Crystal; Symmetry; Theory; Remark; Energy relative to the composition-weighted average of InGaAs2 and InGaP2 in their R3m forms [meV per atom]
In3Ga3As5P; Cm; PBE; doubtful: it includes the strain energy of another functional's geometry; 9.676